Calculated properties

Compound; Symmetry; Functional; Result
(112̄2) hexagonal titanium monosulphide surface; P6̄m2; r2SCAN; work function φ 3.1 eV
Hf2CN; R-3m; r2SCAN; bulk modulus B0 264 GPa